Crystal; Space group; Case; Functional; Remark; Computed energy gap [eV]
Pb4SnS3Se2; Imm2, #44; (010) surface, 11.9 Å thick film; HSE06; -; 1.59
Y6AsN2S2; C2/m, #12; -; HSE06; -; 0.00
Li5AgCu; Imm2, #44; -; HSE12; -; 0.00
Zn2HfO4; Pbam, #55; (010) surface, 9.6 Å thick film; TASK; -; 4.36
MnCo3Ga4; P4/mmm, #123; -; HSEsol; -; 0.00
KNaTeBr6; P312, #149; -; HISS; -; 3.50
TiTaW; P3m1; (11-20) surface, 6.8 Å film; HSE12s; -; 0.00
Mg3Y3Rh2Zn; P-62m, #189; (10-10) surface, 6.4 Å thick film; SOGGA; -; 0.00
LaY5As6; C2/m; (010) surface, 12.3 Å film; r2SCAN; -; 0.00
Ag2SnSeTe2; Cmc21, #36; -; PBEsol; doubtful: the gap is so narrow that the bands may be crossed or inverted; 0.06
SbGaTe3; P21/m; sheet, 1 layer; HSE06+D3; -; 0.70
HgZnSSe; Pm; -; r2SCAN+SOC; -; 0.42